Calculated properties

slab model of the orthorhombic Pca21 ZrO2 (001) surface (free-standing, 6 cation layers), [001] polar axis, 1×2 in-plane cell, 3 OH⁻ per 53 Å² cell bound to the positive side, each balanced by one H⁺ bound to the negative side / r²SCAN+rVV10 (remark: not checked against measurements) / mean cation Bader charge Q_B in cation layer 1 from the positively polarised surface 2.65 e / mean cation Bader charge Q_B in cation layer 2 from the positively polarised surface 2.68 e / mean cation Bader charge Q_B in cation layer 3 from the positively polarised surface 2.68 e / mean cation Bader charge Q_B in cation layer 4 from the positively polarised surface 2.67 e / mean cation Bader charge Q_B in cation layer 5 from the positively polarised surface 2.67 e / mean cation Bader charge Q_B in cation layer 6 from the positively polarised surface 2.64 e
a free-standing (010) film of 6 cation layers cut from monoclinic (P21/c) Hf0.5Zr0.5O2, Hf and Zr in alternate planes, in-plane lattice relaxed, with areas as cut, bare / r²SCAN+rVV10 (remark: not checked against measurements) / ⟨q_Bader⟩ of cations in cation layer 1 (numbered from the higher-E_vac side) 2.61 e / ⟨q_Bader⟩ of cations in cation layer 2 (numbered from the higher-E_vac side) 2.65 e / ⟨q_Bader⟩ of cations in cation layer 3 (numbered from the higher-E_vac side) 2.66 e / ⟨q_Bader⟩ of cations in cation layer 4 (numbered from the higher-E_vac side) 2.66 e / ⟨q_Bader⟩ of cations in cation layer 5 (numbered from the higher-E_vac side) 2.65 e / ⟨q_Bader⟩ of cations in cation layer 6 (numbered from the higher-E_vac side) 2.61 e
freestanding HfO2 membrane with (111) faces and 3 cation layers, derived from the monoclinic P21/c polymorph, clean surface / r²SCAN+rVV10 (remark: not checked against measurements) / avg. cation Bader charge, cation layer no. 1 from surface, avg. of both faces 2.62 e / avg. cation Bader charge, cation layer no. 2 from surface, avg. of both faces 2.65 e